Compound; Symmetry; Theory; Result
PtPd9Sb2; P4/mmm, No. 123; r2SCAN meta-GGA; "mean Bader charge (Pd) -0.12 e; mean Bader charge (Pt) -0.29 e; mean Bader charge (Sb) 0.68 e"
MgAu5Ga; P4/mmm; r2SCAN meta-GGA; "mean Bader charge (Mg) 1.66 e; mean Bader charge (Au) -0.49 e; mean Bader charge (Ga) 0.80 e"
TaNbP3O12; R3c, No. 161; r2SCAN meta-GGA; "mean Bader charge (Ta) 3.16 e; mean Bader charge (Nb) 2.70 e; mean Bader charge (P) 3.92 e; mean Bader charge (O) -1.47 e"
PdMg3Ca2; R-3m, No. 166; r2SCAN meta-GGA; "mean Bader charge (Ca) 1.25 e; mean Bader charge (Mg) 0.50 e; mean Bader charge (Pd) -4.00 e"
Co8LaP5; Pmmn, No. 59; r2SCAN meta-GGA; "mean Bader charge (La) 1.54 e; mean Bader charge (Co) 0.18 e; mean Bader charge (P) -0.59 e"
Rb4CeSc3Te8; R-3m; r²SCAN+rVV10; "mean Bader charge (Rb) 0.77 e; mean Bader charge (Ce) 1.68 e; mean Bader charge (Sc) 1.73 e; mean Bader charge (Te) -1.24 e"
AuZrHfN; Cmcm, No. 63; r2SCAN meta-GGA; "mean Bader charge (Hf) 1.60 e; mean Bader charge (Zr) 1.72 e; mean Bader charge (Au) -1.31 e; mean Bader charge (N) -2.01 e"
Bi4O5F2; P21; r2SCAN meta-GGA; "mean Bader charge (Bi) 1.96 e; mean Bader charge (O) -1.23 e; mean Bader charge (F) -0.83 e"
strontium amide; I41/amd, No. 141; r2SCAN meta-GGA; "mean Bader charge (Sr) 1.59 e; mean Bader charge (N) -1.38 e; mean Bader charge (H) 0.29 e"
LaTiGe; I4/mmm; r2SCAN meta-GGA; "mean Bader charge (La) 1.18 e; mean Bader charge (Ti) 0.78 e; mean Bader charge (Ge) -1.96 e"
La6RhPd3; P21/c; r2SCAN meta-GGA; "mean Bader charge (La) 1.20 e; mean Bader charge (Rh) -1.85 e; mean Bader charge (Pd) -1.77 e"
LiNiUS3; P21/m; r2SCAN meta-GGA; "mean Bader charge (Li) 0.90 e; mean Bader charge (Ni) 0.41 e; mean Bader charge (U) 2.03 e; mean Bader charge (S) -1.12 e"
Hg2PbS2I2; P4/mbm, No. 127; r²SCAN+rVV10; "mean Bader charge (Pb) 1.13 e; mean Bader charge (Hg) 0.57 e; mean Bader charge (S) -0.63 e; mean Bader charge (I) -0.50 e"
Cs2Dy2NpS6; C2/m; r²SCAN+rVV10; "mean Bader charge (Cs) 0.82 e; mean Bader charge (Dy) 1.96 e; mean Bader charge (Np) 2.05 e; mean Bader charge (S) -1.27 e"
Li4GeIrO6; C2; r2SCAN meta-GGA; "mean Bader charge (Li) 0.90 e; mean Bader charge (Ge) 2.46 e; mean Bader charge (Ir) 1.68 e; mean Bader charge (O) -1.29 e"
BaPaP2O8; C2/c, No. 15; r2SCAN meta-GGA; "mean Bader charge (Ba) 1.73 e; mean Bader charge (Pa) 2.82 e; mean Bader charge (P) 3.87 e; mean Bader charge (O) -1.54 e"
C14H13N3O2; P-1, No. 2; r²SCAN+rVV10; "mean Bader charge (C) 0.38 e; mean Bader charge (H) 0.07 e; mean Bader charge (O) -1.19 e; mean Bader charge (N) -1.32 e"
AuSr2O2F; R-3m, No. 166; r2SCAN meta-GGA; "mean Bader charge (Sr) 1.62 e; mean Bader charge (Au) 0.21 e; mean Bader charge (O) -1.28 e; mean Bader charge (F) -0.88 e"
CrTlO3; Pnma, No. 62; r²SCAN+U; "mean Bader charge (Tl) 1.61 e; mean Bader charge (Cr) 1.89 e; mean Bader charge (O) -1.17 e"
LiRb2AsI6; I4, No. 79; r²SCAN+rVV10; "mean Bader charge (Rb) 0.85 e; mean Bader charge (Li) 0.90 e; mean Bader charge (As) 0.68 e; mean Bader charge (I) -0.55 e"
Mg2Ir3Zn3; Amm2; r2SCAN meta-GGA; "mean Bader charge (Mg) 1.59 e; mean Bader charge (Ir) -1.40 e; mean Bader charge (Zn) 0.34 e"
AuRb6I2Cl3; C2/m, No. 12; r²SCAN+rVV10; "mean Bader charge (Rb) 0.83 e; mean Bader charge (Au) -0.80 e; mean Bader charge (I) -0.80 e; mean Bader charge (Cl) -0.86 e"
BiGa2As; P-4m2, No. 115; r²SCAN+rVV10; "mean Bader charge (Ga) 0.52 e; mean Bader charge (Bi) -0.32 e; mean Bader charge (As) -0.71 e"
Y6Ba13F43; R3, No. 146; r2SCAN meta-GGA; "mean Bader charge (Ba) 1.69 e; mean Bader charge (Y) 2.41 e; mean Bader charge (F) -0.85 e"